Simulation summary

r²SCAN predicts that Pt2Au3 intermetallic (R-3m, #166) has a C11 of 280 GPa, a C12 of 161 GPa, a C13 of 162 GPa, a C33 of 261 GPa, a C44 of 26.1 GPa and a C14 of -10.2 GPa.

r²SCAN predicts that La2CrNi3As4 (P-4m2) has a C11 of 174 GPa, a C12 of 73.5 GPa, a C13 of 81.9 GPa, a C33 of 170 GPa, a C44 of 67.4 GPa and a C66 of 41.1 GPa.

r²SCAN predicts that ScZrRuIr (F-43m) has a C11 of 320 GPa, a C12 of 120 GPa and a C44 of 80.3 GPa.

r²SCAN predicts that Li1 Na3 O5 Te1 (P-1, #2) has a C44 of 50.6 GPa, a C55 of 37.0 GPa, a C66 of 50.2 GPa, a C14 of 2.9 GPa, a C15 of -11.3 GPa and a C16 of -8.6 GPa.

r²SCAN predicts that ordered Zr0.75Ti0.25Si (Pm, #6) has a C11 of 309 GPa, a C12 of 76.5 GPa, a C13 of 81.0 GPa, a C22 of 261 GPa, a C23 of 110 GPa and a C33 of 237 GPa.

r²SCAN+rVV10 gives Cl1 Se2 Tl5 (P4/ncc, #130) a C11 of 48.1 GPa, a C12 of 19.3 GPa, a C13 of 16.7 GPa, a C33 of 35.8 GPa, a C44 of 11.0 GPa and a C66 of 15.4 GPa.

r²SCAN gives CuAuZn2 intermetallic (P4/mmm, #123) a C11 of 168 GPa, a C12 of 102 GPa, a C13 of 128 GPa, a C33 of 155 GPa, a C44 of 66.4 GPa and a C66 of 44.6 GPa.

r²SCAN predicts that CuP2O6 (C2/c) has a C44 of 60.7 GPa, a C55 of 27.0 GPa, a C66 of 28.5 GPa, a C15 of -2.8 GPa, a C25 of -8.0 GPa and a C35 of -15.9 GPa.

r²SCAN predicts that barium calcium fluoroborate (Cm, #8) has a C44 of 25.1 GPa, a C55 of 32.4 GPa, a C66 of 6.8 GPa, a C15 of -1.7 GPa, a C25 of -1.3 GPa and a C35 of 0.5 GPa.

r²SCAN+rVV10 predicts that In2(SO4)3·5H2O (P-1, #2) has a C45 of 1.1 GPa, a C46 of 0.7 GPa and a C56 of 0.3 GPa.

r²SCAN+rVV10 predicts that B1 Cs1 Se3 (P2_1/c, #14) has a C11 of 25.4 GPa, a C12 of 10.5 GPa, a C13 of 11.8 GPa, a C22 of 32.2 GPa, a C23 of 7.9 GPa and a C33 of 53.1 GPa.

r²SCAN predicts that magnesium gallium aluminum oxide (MgGaAlO4) (Imma, #74) has a C11 of 367 GPa, a C12 of 78.4 GPa, a C13 of 158 GPa, a C22 of 383 GPa, a C23 of 146 GPa and a C33 of 318 GPa.